Calculated properties

- Si2H6 adsorbed on Ru(0001) precovered with 5.9 Cl per nm², 1.02 nm² cell: r2SCAN+rVV10//rev-vdW-DF2 (remark: the same calculation in rev-vdW-DF2 missed its lab check on clean surfaces; an adsorbate has partly split; it may split as it lands) ΔE_ads (negative for stable adsorption) -3.16 eV
- AlMe2(OiPr) adsorbed on fluorinated rutile SnO2(110), with 4.7 terminal F and 4.7 bridging F per nm², molecularly adsorbed at 0.78 per nm²: HSE06-D3//r2SCAN+rVV10 (remark: not checked against measurements; the program warned about an electronic state; the gap nearly closes, so it's sensitive to the cell and method; depends on the slab's thickness; counts from the monomer, though the vapour can be largely dimers; at best metastable, as a reacted form is lower in r2SCAN+rVV10) binding energy to the surface (negative if bound) -1.53 eV
- SiHCl3 adsorbed on Si-terminated tetragonal MoSi2(112) precovered with 6.5 Br per nm², 1.24 nm² cell: RPBE//rev-vdW-DF2 (remark: the same calculation in rev-vdW-DF2 missed its lab check on clean surfaces; the surface itself rearranges; the layer rearranges into a lower form than its reference) ΔE_ads (negative for stable adsorption) 0.18 eV, shift in adsorption energy vs. the clean surface (positive if weaker) -0.05 eV
- Sc(Me-amd)3 adsorbed on Al/Sc-terminated Al3Sc(111) precovered with 2.5 CH3CH(CH2)CH3 per nm², 2.03 nm² cell, Me-amd: N,N'-dimethylacetamidinate: r2SCAN+rVV10//rev-vdW-DF2 (remark: the same calculation in rev-vdW-DF2 missed its lab check on clean surfaces) ΔE_ads (negative for stable adsorption) -2.06 eV, shift in adsorption energy vs. the clean surface (positive if weaker) 0.66 eV
- PH3 on clean Au(111), molecularly adsorbed at 0.86 per nm²: rev-vdW-DF2 (remark: the same calculation in r2SCAN+rVV10 missed its lab check; the real surface's reconstruction is left out) binding energy to the surface (negative if bound) -0.80 eV
- SiH2Cl2 on chlorinated α-Al2O3(0001) whose surface carries 5.1 terminal Cl and 5.1 bridging OH groups per square nanometre, molecularly adsorbed at 0.73 per nm²: rev-vdW-DF2//r2SCAN+rVV10 (remark: not checked against measurements) binding energy to the surface (negative if bound) -0.18 eV
- ZnEt2 adsorbed on β-Si3N4(0001) with 6.0 Cl and 6.0 NH per nm², molecularly adsorbed at 0.67 per nm²: rev-vdW-DF2//r2SCAN+rVV10 (remark: not checked against measurements; at best metastable, as a reacted form is lower in r2SCAN+rVV10) binding energy to the surface (negative if bound) -0.36 eV
- PH3 adsorbed on the Rh(100) surface: rev-vdW-DF2 (remark: this method missed its lab check) ΔE_ads (negative for stable adsorption) -1.76 eV